Computed values

Task: estimate the r²SCAN+rVV10 result for a neutral antimony antisite on the aluminum site (next to 2 As and 2 Sb) in triclinic ordered In0.25Al0.75As0.75Sb0.25 (#1) (32-atom supercell, elemental reference states).
Answer: formation enthalpy 2.57 eV

Q: What does HSE06 hybrid DFT give for the (11-20) surface of RbLiPbCl6 (P312) (9.9 Å film)?
A: The VBM depth below vacuum is 7.55 eV.

Q: What does r2SCAN meta-GGA give for the (010) surface of orthorhombic LaAsS (#62) (t_film = 7.9 Å)?
A: The nearest-neighbor distance averaged over all atoms is 2.713 angstrom, the slab thickness d between the centres of the outermost atoms is 6.309 angstrom and the smallest interatomic separation is 2.600 angstrom.

Q: What does vdW-DF-C09 give for Cs2CaZn2S4 (C2/m)?
A: The formation energy from the elements is -1.61 eV/atom.

Task: estimate the DFT (PBEsol) result for the (110) surface of Hf4CN (I41md) (8.0 Å film).
Answer: mean density of states in a window of roughly ±0.2 eV centred on EF 0.791 states/eV per atom

Task: estimate the PET-OMAD-S (machine-learned potential) result for tetragonal W8Sn (#139).
Answer: volume per atom 16.1 Å³/atom

Q: What does r²SCAN+rVV10 give for a neutral missing phosphorus atom (9-fold site) in hexagonal MgMn6P4 (#187) (supercell of 33 atoms)?
A: The mean density of states in a window of roughly ±0.4 eV centred on EF is 0.490 states/eV per atom, the spin polarization near the Fermi level is 1.66 %, the cell spin magnetic moment is 44.67 μ_B and the maximum atom-resolved spin moment is 2.782 μ_B.

Q: What does r2SCAN meta-GGA give for a bismuth substitutional on selenium in a sheet of MgPSe3 (substitution level 1/24) (remark: doubtful)?
A: The VBM depth below vacuum is 5.64 eV.